We ran r²SCAN+SOC on MgAu8Al2 [P-1] and found that its density of states N(E) averaged over approximately E_F ± 0.4 eV is 0.229 states/eV per atom.
We ran DFT (r2SCAN) on a (010)-oriented surface of lanthanum bismuth telluride (La3Bi2Te) [#71] (9.8 Å slab) (remark: doubtful) and found that its density of states N(E) averaged over approximately E_F ± 0.2 eV is 0.353 states/eV per atom.
We ran SG4 on the Ca-Zn-Al compound CaZn2Al2 [#139] and found that its volume per atom is 18.8 Å^3/atom.
We ran HSE12s on a (10-10)-oriented surface of manganese aluminum silicide (MnAl6Si2) [#189] (5.9 Å slab) (remark: doubtful) and found that its workfunction is 4.20 eV.